crystal  space group  system  functional  result
Mo2V2SSe7  P3m1, #156  -  r²SCAN  electronic density of states near the Fermi level (within about 0.4 eV) 0.147 states/eV per atom; degree of spin polarisation around EF -27.93 %; largest local magnetic moment (spin contribution) 1.116 μ_B
Lu3MgO  R-3m, #166  cell parameters taken from MgGd3O  optB88-vdW+U  electronic density of states near the Fermi level (within about 0.4 eV) 0.746 states/eV per atom